According to HSE06 on r2SCAN geometries, rhombohedral Al2O3 (No. 167) (corundum-type, under pure shear stress along [2-1-10] on (0001)) (remark: the same calculation in r2SCAN missed its lab check) has an estimated ideal shear strength (ISS) at the peak strain from r2SCAN of 18.6 GPa. At the r2SCAN+rVV10 level, layered hexagonal (held flat) ZnO (stress-free) shows an a-axis lattice parameter of 3.412 Å and a unit-cell parameter c of 4.447 Å. According to r²SCAN, an excess Cu atom in non-crystalline Ta50Si20N30 (inserted into the largest voids, then relaxed, average over sites) (remark: not checked against measurements; a learned potential made the glass) has a solution energy relative to bulk Cu of 0.46 eV. According to r2SCAN+rVV10//rev-vdW-DF2, NH2 on Al-terminated theta-CuAl2(001) (in-plane cell area 1.46 nm²) (remark: not checked against measurements; the surface itself rearranges) has an integral formation energy per adsorbate at 8.2 nm⁻², NH3(g)/H2(g) references of -1.01 eV and an integral formation energy per adsorbate at 10.9 nm⁻², NH3(g)/H2(g) references of -0.91 eV. According to RPBE//rev-vdW-DF2, Mo(321) with adsorbed cyclo-CCHCHCHCH (remark: the same calculation in rev-vdW-DF2 missed its lab check) has a formation energy referenced to gas-phase CH4 and H2 of 5.07 eV. At the r²SCAN level, Al at the Σ3 (112)[1-10] symmetric tilt grain boundary in fcc Ir (substituting for Ir, 1.38 solute atoms per nm²) shows a nearest-neighbor Al-Ir distance (shortest) of 2.59 Å, a Bader charge of the Al solute of 2.30 e and an expansion normal to the boundary relative to the clean boundary of -0.02 Å. According to HSE06 on r2SCAN geometries, an O atom (bonded to 4 In at 2.15 to 2.30 Å) in amorphous In-Ga-Zn oxide (In:Ga:Zn = 10:1:1) (defect-free, quenched sample 3) (remark: such values missed their lab check; a learned potential made the glass) has an electric quadrupole coupling constant C_Q of the O-17 nucleus of 1.41 MHz. According to r2SCAN+rVV10//rev-vdW-DF2, BH2F on the (0001) surface of ruthenium (remark: the same calculation in rev-vdW-DF2 missed its lab check on binding energies; a bond is so stretched that an adsorbate may be little more than its pieces) has a harmonic free energy of adsorption at 10 Pa and 200 °C of -1.47 eV, a harmonic free energy of adsorption at 10 Pa and 300 °C of -1.23 eV and a harmonic free energy of adsorption at 10 Pa and 400 °C of -1.00 eV. According to r2SCAN + T-matrix, Fe on Si's site in 3C-SiC (F-43m) (neutral) (remark: not checked against measurements) has a frequency of resonant phonon scattering of 6.9 THz. According to ωB97M-V/SMD//B3LYP-D4, the first intermediate in the aqueous cleavage of the Si-O bond of SiF3-OPO(OH)2 (a cluster model of phosphosilicate glass) by water (helped by H3PO4) (3 further explicit waters, etchant at 1 mol/L, associative path; at this point: adduct) has a Wiberg bond order between the central Si and the leaving O of 0.64, an IAO partial charge of the central Si of 2.06 e and an IAO atomic charge on the departing O atom of -0.98 e. At the ωB97M-V//ωB97X-D3(BJ) level, the gas-phase oxidative addition PtCl2(CO)2 + CH3CH2I → Pt(C2H5)Cl2I(CO)2 (remark: this method missed its lab check on transition metals' reaction enthalpies) shows a 298 K reaction enthalpy of 51.8 kJ/mol, a Gibbs free energy of reaction at 100 °C and 1 bar of 115.5 kJ/mol, a Gibbs free energy of reaction at 200 °C and 1 bar of 133.3 kJ/mol, a Gibbs free energy of reaction at 300 °C and 1 bar of 150.9 kJ/mol and a Gibbs free energy of reaction at 400 °C and 1 bar of 168.4 kJ/mol. According to r²SCAN, Ge on Ga's site next to interstitial F in wurtzite GaN (P63mc) (charge 0) has a N Bader charge (mean of 3 atoms, 1.9 Å from defect centre) of -1.59 e, a Ga Bader charge (mean of 2 atoms, 2.5 Å from defect centre) of 1.69 e, a Ga Bader charge (mean of 2 atoms, 2.7 Å from defect centre) of 1.61 e, a N Bader charge (one atom, 2.9 Å from the defect center) of -1.60 e, a N Bader charge (mean of 3 atoms, 3.0 Å from defect centre) of -1.59 e and a Ga Bader charge (mean of 2 atoms, 3.4 Å from defect centre) of 1.62 e. At the ωB97X-D3(BJ) level, gaseous MgF(OH)⁻ (doublet, anion of: fluoro(hydroxo)magnesium) shows an interatomic distance d(Mg-F) of 1.824 Å, an interatomic distance d(Mg-O) of 1.877 Å and an angle F-Mg-O of 126 deg. At the HSE06 level, fluorine at an interstitial site in bixbyite In2O3 (ground-state configuration in each charge state) (remark: the same atoms are lower as another defect; the supercell may bias an open shell's anisotropy; not checked against measurements) shows a ΔE_f (q = +1, E_F = E_VBM) at a hydrostatic volume change ΔV/V_0 = -1.5% of 159 meV, a ΔE_f (q = +1, E_F = E_VBM) at a hydrostatic volume change ΔV/V_0 = +1.5% of -154 meV, a formation energy relative to the unstrained crystal at -2% biaxial strain in the (001) plane, most stable orientation, defect charge +1, Fermi energy at the valence band edge of 95 meV, a formation energy relative to the unstrained crystal at +2% biaxial strain in the (001) plane, most stable orientation, defect charge +1, Fermi energy at the valence band edge of -326 meV, a change in defect formation energy at -1% strain under uniaxial stress along [110] for charge state +1, most favorable orientation, Fermi level at the VBM of -3 meV and a change in defect formation energy at +1% strain under uniaxial stress along [110] for charge state +1, most favorable orientation, Fermi level at the VBM of -74 meV. According to ωB97M-V//ωB97X-D3(BJ), gaseous MoF2(NH2) (name: amidodifluoromolybdenum) has a Mo 4d character of the orbital vacated on vertical ionization of 79 %, a F 2p character of the orbital vacated on vertical ionization of 18 % and a r.m.s. radius of the orbital that loses an electron on vertical ionisation of 1.2 Å. At the PBEsol ΔSCF on r2SCAN geometries level, O on N's site next to interstitial H in BN (F-43m) (charge 0, atom: N with 4 B at 1.53 to 1.59 Å, 1.9 Å from the defect) (remark: such values missed their lab check) shows an E_B(N 1s) − E_B(N 1s, perfect crystal) of -0.19 eV. At the PBEsol level, a 3-atom nickel cluster on the bare (0001) face of β-Si3N4 (most stable configuration found, no reaction with the surface) (remark: the same calculation in r2SCAN+rVV10 missed its lab check; a cluster changed between flat and heaped in this method; its magnetic state differs between methods; the surface is metastable, as it has a lower form) shows an E_b/n relative to isolated adatoms (positive = attractive) of -0.08 eV, a detachment energy of one atom to an isolated adatom of -0.16 eV, an energy per atom relative to the bulk metal of 0.42 eV and an E_b = (E_slab + n E_atom − E_cluster/slab)/n of 5.03 eV. At the ωB97M-V//ωB97X-D3(BJ) level, electron-impact cracking of CF3CO gas to CF3⁺ + CO + 2e⁻ (parent molecule: trifluoroacetyl radical) (remark: not checked against measurements) shows a thermodynamic energy threshold E_thr at 0 K of 9.18 eV. According to r2SCAN+rVV10, a shorted capacitor of polar (Pca21) Hf0.5Zr0.5O2 (001) between SrO-ended SrVO3(001) electrodes (8 cation planes thick, ordered alloy, cubic perovskite SrVO3 strained to fit the film, abrupt single-domain model, polarization counted from cubic fluorite, planes counted from the interface that the polarization points away from) (remark: not checked against measurements; the electrode is strained by up to 6.8%) has a layer-averaged cation Bader charge (cation layer 7) of 2.67 e and a layer-averaged cation Bader charge (cation layer 8) of 2.60 e. At the r²SCAN level, wurtzite Al0.83Sc0.17N with Y on 2.08% of the cation sites (stress-free, one quasi-random Al39Sc8YN48 cell, single domain) (remark: not checked against measurements) shows an elastic modulus C11 of 340 GPa, an elastic modulus C12 of 141 GPa, an elastic modulus C13 of 123 GPa, an elastic modulus C33 of 281 GPa and an elastic modulus C44 of 104 GPa. At the HSE06 on r2SCAN geometries level, an In atom (bonded to 6 O; to 5 O without the defect; 3.48 Å from the defect) at interstitial H (charge +1; as a hydroxyl; nearest metals Zn at 2.5 Å, In at 2.6 Å, In at 2.7 Å, In at 3.1 Å and Ga at 3.2 Å) in a-InGaZnO (In:Ga:Zn = 5:1:6) (remark: such values missed their lab check, which had only other elements; a learned potential made the glass) shows a ¹¹⁵In quadrupolar coupling constant C_Q of -324 MHz. At the r2SCAN-D4/SMD//B3LYP-D4 with no outer waters and a literature proton hydration energy level, the aqueous hydrolysis step [MoOF5]⁻ + H2O → [MoOF5(OH)]²⁻ + H⁺ (remark: the same calculation in ωB97M-V/SMD missed its lab check; the method's mean absolute error on like measurements is 4.0 log units) shows an acid dissociation exponent at 25 °C of 13.0. According to harmonic transition-state theory on r2SCAN+rVV10//rev-vdW-DF2, the decomposition of surface-bound CCHCHCHCCH2CH2CO to surface-bound CCHCHCHCCHCH2CO and hydrogen adatom on Rh(211) (remark: the same calculation in rev-vdW-DF2 missed its lab check on barriers; the slab's lower magnetic state isn't used) has a log10(k_f/s⁻¹) at 200 °C of 9.8, a log10(k_f/s⁻¹) at 300 °C of 10.3, a log10(k_f/s⁻¹) at 400 °C of 10.6 and a log10 of the reverse rate constant in s⁻¹ at 300 °C, per site at unit coverages of 5.4. At the PBEsol level, Cu on Sc's site in Al3Sc (Pm-3m) (remark: not checked against measurements) shows an E_f − E_f,min for Cu sites, Al-rich limit bounded by zero native defect formation energy of 0.00 eV, an E_f − E_f,min for Cu sites, Sc-rich limit bounded by zero native defect formation energy of 3.33 eV and a defect formation energy relative to the lowest-energy Cu site, with chemical potentials halfway between their extremes of 1.64 eV. At the r2SCAN + Boltzmann transport with electron-phonon scattering level, monoclinic WP2 (No. 12) (axes b < c < a) (remark: this method missed its lab check on Hall coefficients for a constant mean free path; so anisotropic that a polycrystal's value can lie far from the mean) shows a directional mean of the ordinary Hall coefficient for ω_cτ ≪ 1 at 295 K (R_H < 0 for electrons) of -4.17 ×10⁻¹⁰ m³/C and a 295 K Hall mobility calculated from directional means (phonon scattering only) of 8.5 cm² V⁻¹ s⁻¹. According to scalar-relativistic LDA, the isolated neutral Li–Zr diatomic system (state: lowest found, energy reference: free atoms) (remark: not checked against measurements) has an interatomic potential at 0.1 Å of 8289.4 eV, an interatomic potential at 0.125 Å of 5732.8 eV, an interatomic potential at 0.15 Å of 4147.0 eV, an interatomic potential at 0.2 Å of 2403.7 eV, an interatomic potential at 0.25 Å of 1550.4 eV and an interatomic potential at 0.3 Å of 1072.3 eV. At the r²SCAN level, interstitial Ru in a-Si:H with 10 at.% H (charge 0 e, most stable site in each amorphous cell, cell-averaged) (remark: a learned potential made the glass) shows a net magnetic moment (spin) of 0 μB. According to HISS, V_O with 2 N substituting for 2 adjacent O, near the amorphous Al2O3/amorphous InGa3Zn2O8 interface (0.3 Å into the a-InGa3Zn2O8 from interface 1) (remark: one site in one model; includes a wider rearrangement of the stack; a lower structure may be missing; the defect moves or rebonds away from this site; not checked against measurements) has a defect passivation energy versus isolated N2 and O2 molecules, negative if exothermic, E_F at mid-gap of amorphous InGa3Zn2O8 of 8.15 eV. At the PBEsol level, CaZrO3 with the perovskite structure (pseudomorphic (110) layer, equibiaxial strain 0%, crystal symmetry P-1, pseudocubic axis convention a ≤ b) (remark: the same calculation in r2SCAN+rVV10 missed its lab check; r2SCAN+rVV10 missed a lab check of how strain shifts anatase's soft mode) shows a polar soft-mode frequency ω_SM along a of 77 cm-1, a frequency of the soft mode polarized along b of 170 cm-1, a soft phonon frequency for polarization along c of 170 cm-1, a ratio of the soft-mode dielectric strength to the ionic permittivity along a of 0.70, a Δε_soft/ε_ion along b of 0.14 and a fraction of the c-axis ionic permittivity due to the soft mode of 0.14. According to r2SCAN-D4//rev-vdW-DF2, solid Zn(C11H22N2OPS)2 (C11H22N2OPS has SMILES CC(C)P([S-])(=NC(=O)N1CCCC1)C(C)C) (crystal of discrete molecules packed in P-1, 2 f.u. in the primitive cell) (remark: the same calculation in rev-vdW-DF2 missed its lab check on differences between like compounds) has an electronic energy change on sublimation (no vibrational terms) of 181.5 kJ/mol, a ΔH_sub(298 K) of 176.9 kJ/mol and a D4 vdW part of the vibrationless sublimation energy of 125.3 kJ/mol. According to RPBE-D3//r2SCAN+rVV10, SiH4 adsorbed on α-cristobalite SiO2(101) with 4.9 NH2 per nm² (coverage 0.61 per nm², intact) (remark: not checked against measurements; the surface is metastable, as it has a lower form) has an E_ad (negative values indicate attraction to the surface) of -0.22 eV. According to ωB97X-D3(BJ), the gas-phase reaction Mo(CO)5 + Si(OH)(NH2)3 → MoH(OSi(NH2)3)(CO)5 (second reactant: a molecular model of a silanol on nitride; surface modeled: silicon nitride) (remark: the product's new H bridges the metal and a ligand's carbon) has an internuclear distance R(H-O) of the ruptured bond in the reaction product of 2.61 Å, a MBO of the broken H–O bond in the product of 0.02, a Mo-H distance in the product (new bond) of 1.80 Å, a MBO(Mo–H) for the new bond in the product of 0.51, a Mo-O distance in the product (new bond) of 2.06 Å and a MBO(Mo–O) for the new bond in the product of 0.63.